Calculated properties

1. GaSbTe (space group R-3m): r2SCAN+rVV10 shear modulus 15 GPa, Young's modulus 38 GPa
2. Ti8C3N5 (space group R-3m): r2SCAN E_p,mid/E_p,max of the three principal plasma energies 1, flat-surface solar absorptance 42 %, visible light transmittance of a film 10 nm thick 57 %, quasi-static Q_LSPR (−ε_1/ε_2) at 633 nm 0.00, reflectance at 633 nm 30 %, reflectance difference between polarizations at 633 nm 0 points
3. LiSnMoF₆ (space group P3̄1c), wavelength: 193: HSE06 with independent particles α_HSE06(193 nm) 42.75 per μm, HSE06 high-frequency dielectric constant in the independent-particle approximation 2.74, Abbe number from the HSE06 band structure 30.4
4. 3R-silver aluminium oxide, temperature: 300, carriers: electrons, doping: 19: AMSET in r2SCAN with spin-orbit coupling μ_n at room temperature from AMSET 67 cm²/Vs, AMSET-predicted Seebeck coefficient α at room temperature for 10¹⁹ cm⁻³ electron doping -222 μV K⁻¹, AMSET power factor at room temperature and optimal electron doping 4.8 μW/(cm K²)
5. LiTaO₂ (space group P6₃/mmc): r2SCAN heat of formation -2.59 eV/atom
6. IrBO₃ (space group R3̄c): r2SCAN shear modulus 110 GPa, Young's modulus 287 GPa
7. Hf₃P₄ (space group I4̄3d): r2SCAN shear modulus 81 GPa, Young's modulus 204 GPa
8. ordered CdSe₀.₈S₀.₂ (space group P3m1): derived from AMSET without the carriers' screening of phonons (r2SCAN's bands fitted to HSE06's, with spin-orbit coupling), and from the phonons' Boltzmann equation (r2SCAN+rVV10) peak n-type ZT at 900 K with the lattice thermal conductivity scaled from 300 K 0.29
9. Ge₄Si₅O₁₈ (space group C2): DD-r2SCANH with spin-orbit coupling DD-r²SCANH direct–fundamental gap difference E_g,dir − E_g 0.13 eV
10. Mn₂Co₄AlSn (space group R3̄m): r2SCAN largest local moment 3.11 μ_B, μ_0M_s 1.12 T, magnitude of the spin polarization at the Fermi level 34 %, energy gain of the FM state over the most stable alternative spin configuration 23 meV per magnetic atom
11. Zn3Te2S (space group P21), (101) surface: r2SCAN specific surface energy 0.30 J/m²
12. Ag₃GeF₇ (space group Cm): r2SCAN computed band gap E_g 1.23 eV
13. LiScMg₂B₈ (space group P6/mmm): r2SCAN atomic volume 9.5 A^3/atom
14. hafnium(IV) oxide (space group Pa3̄): r2SCAN computed band gap E_g 4.41 eV; vs experimental value: HfO2 (amorphous): band gap 5.7 eV (electron energy loss spectroscopy)
15. HgZnS2 (space group I-42d): HSE06+D3 computed smallest direct gap 1.72 eV, computed band gap including spin-orbit coupling 1.71 eV, D_calc 6.28 g cm⁻³, formation energy ΔE_cp relative to the most competing phases 8 meV atom⁻¹
16. Be3As2 (space group P-4m2): r2SCAN magnetic moment per atom 0.00 μ_B/atom
17. Mg2Zn3Ti5O15 (space group Cc): a switching path (energies and Berry phases in r2SCAN+U) intrinsic coercive field 14.5 MV/cm
18. sodium holmium tetrafluoride (space group C2/c): r2SCAN0 (remark: 4f moments left out) magnetic moment per atom 0.00 μ_B/atom
19. NaZn₂AlTe₄ (space group I4̄2m): r2SCAN+rVV10 heat of formation -0.62 eV/atom
20. CdP (space group Pbca), temperature: 300: derived from AMSET without the carriers' screening of phonons (r2SCAN's bands fitted to HSE06's, with spin-orbit coupling), and from the phonons' Boltzmann equation (r2SCAN+rVV10) peak n-type ZT at 900 K with the lattice thermal conductivity scaled from 300 K 1.87
21. NbMo₇AsSe (space group P4mm): r2SCAN+D4 magnetic moment per atom 0.00 μ_B/atom
22. HfNF (space group F4̄3m), temperature: 300, grain: 20: Boltzmann equation in PET-MAD, on a structure that the potential relaxed and DFT didn't coherence fraction κ_C/κ_L at room temperature (MLIP, BTE) 8.00 %, Γ_4ph/Γ_total of heat-carrying modes (300 K, BTE, ML potential) 7.0 %, Λ_50 at room temperature (phonon BTE, MLIP) 4.5 nm, κ_L along a at room temperature (MLIP, BTE) 7.65 W/(m K), κ_ph,b (300 K, MLIP + BTE) 7.65 W/(m K), c-axis phonon thermal conductivity κ_ph at room temperature (Boltzmann transport equation, MLFF) 7.65 W/(m K)
23. MgAl3ON3 (space group Pmn21): HSE06 heat of formation -1.70 eV/atom
24. AgMgGaSe3 (space group Cm): r2SCAN+rVV10 phonon thermal conductivity κ_ph in the direction where it is highest, from the Boltzmann equation with r2SCAN at room temperature 2.05 W/(m K)
25. germanium(II) sulfide (space group Cmc2₁): DD-RSH-CAM with spin-orbit coupling computed excess of the smallest direct bandgap over the fundamental bandgap at the DD-RSH-CAM level 0.00 eV
26. Ta₂VO₆ (space group Pbcn), temperature: 300: Boltzmann equation in r2SCAN+U mean relative phonon linewidth at room temperature (r2SCAN+U) 1.4 %, off-diagonal share of the phonon thermal conductivity at room temperature in an r2SCAN+U BTE calculation 5.33 %
27. BeHgSi2As4 (space group I-4): HSEsol computed band gap E_g 1.62 eV
28. KFeAlH6 (space group C2/m): r2SCAN+rVV10 atomic volume 11.7 A^3/atom
29. ordered Na₀.₅Li₁.₅CuSn (space group P3m1): r2SCAN color coordinate difference a* − b* -3.0
30. MgTiMoO₆ (space group P3): r2SCANh computed smallest direct gap 4.17 eV, computed band gap including spin-orbit coupling 4.12 eV, D_calc 4.45 g cm⁻³, formation energy ΔE_cp relative to the most competing phases 83 meV atom⁻¹
31. Mg2AsI5Br2 (space group P-1): HSE06 computed band gap E_g 3.25 eV
32. CuCdBe₂AlTe₅ (space group P1): r2SCAN+rVV10 shear modulus 28 GPa, Young's modulus 72 GPa